Calculated properties

compound & space group & case & functional & remark & result \\
\hline
reaction Al(CH3CH(CH2)CH3)3* → Al(CH3CH(CH2)CH3)2* + CH3CH(CH2)CH3* on Al-terminated θ-CuAl2(001) precovered with 1.1 acac per nm² & - & 1.83 nm² cell, acac: acetylacetonate & rev-vdW-DF2 & this method missed its lab check on clean surfaces' barriers; the barrier may be too high, as the path starts above the reactants' lowest state; the layer rearranges into a higher form than its reference, and a lower one may exist & energy of the activated complex relative to the reactant in the gas phase -1.05 eV \\
TiSi2 & Fddd & randomly distributed substitutional Ti on Si sites, 11.9 per 100 lattice sites, or 18% of the Si sites & PBEsol & a cell changed shape, which a film might not allow & typical Ti–Ti NN distance 2.69 angstrom; typical separation of Ti from its nearest Si neighbour 2.55 angstrom; typical Si–Si NN distance 2.54 angstrom \\
amorphous In-Ga-Zn oxide (In:Ga:Zn = 2:1:2) & - & In atom (bonded to 5 O; 3.81 Å from the defect) at an O vacancy (charge 0; the missing O was bonded to 3 In and 1 Ga; nearest metals Ga at 1.8 Å, In at 2.0 Å, In at 2.4 Å, In at 2.5 Å and Ga at 3.5 Å) & LAK on r²SCAN geometries & such values missed their lab check, which had only other elements; a learned potential made the glass & ¹¹⁵In NMR quadrupolar coupling parameter C_Q 224 MHz \\
gaseous ZnHMe & - & name: hydrido(methyl)zinc & ωB97M-V//ωB97X-D3(BJ) & - & C 2p character of the orbital vacated on vertical ionization 57 %; H 1s character of the orbital vacated on vertical ionization 35 %; fraction of the vertically ionized orbital outside the occupied free-atom shells 5 %; rms radius of the orbital vacated by ionization without geometry relaxation 1.8 angstrom \\
gaseous ClCN & - & name: cyanogen chloride & ωB97M-V//ωB97X-D3(BJ) & - & ΔE_relax (cation, neutral geometry → cation geometry) -0.20 eV \\
the gas-phase dissociation Co(allyl)(CO) → Co(CO) + allyl & - & - & CCSD(T)//ωB97X-D3(BJ) & not checked against measurements & BDE at 0 K 2.85 eV \\
gas-phase reaction Al(CH3CH(CH2)CH3)2(Me-amd) → Al(CH3CH(CH2)CH2)(Me-amd) + CH3CH(CH3)CH3 & - & Me-amd: N,N'-dimethylacetamidinate & r²SCAN-D4//PBE0-D3(BJ) & the same calculation in ωB97M-V missed its lab check on main-group barriers & activation enthalpy at 298 K (one step) 222.2 kJ mol⁻¹ \\
rutile TiO2 supercell (8 formula units) containing 1 oxygen vacancy and 2 Al substituting for Ti & - & lowest arrangement found, (110) film clamped to the lattice of SnO2, space group P1, the ideal rutile cell's axes a ≤ b & PBEsol & the same calculation in r2SCAN+rVV10 missed its lab check; the cell is polar, so this may be a frozen ferroelectric's response; r2SCAN+rVV10 missed a lab check of how strain shifts anatase's soft mode; undoped rutile TiO2 comes out much too soft & ω_soft (E ∥ a) 87 1/cm; polar soft-mode frequency ωSM along b 81 1/cm; soft phonon frequency for polarization along c 81 1/cm; relative contribution of the soft mode to the lattice dielectric constant along a 0.34; fractional soft-mode contribution to ε_ion along b 0.13; proportion of the ionic dielectric response along c arising from the soft phonon 0.24 \\